CdIn intermetallic (R-3m, #166) | r²SCAN | average interband ε_2 from 800 to 2500 nm: 77.6 | average C_abs/V of a small sphere in water (λ = 700–1350 nm): 0.8 μm² per μm³ | average C_abs/V of a small sphere in water (λ = 400–700 nm): 3.2 μm² per μm³